Calculated properties

[HSE06] Nb2Co7, (001) film, about 12 Å thick, with Cu for the outermost Co (remark: doubtful): E_vac − EF = 4.68 eV
[HSE06+D3(BJ)] TaMoS3Se [R3m], Br substituting for Se, 1 in 4 (remark: doubtful: it includes the strain energy of another functional's geometry): substitutional energy = 0.41 eV